compound	space group	functional	result
GaNi6Ti	#123	PBEsol	energy of formation -0.43 eV/atom
π-BGdO3	#15	r²SCAN	lowest optical vibration at Γ 88 cm⁻¹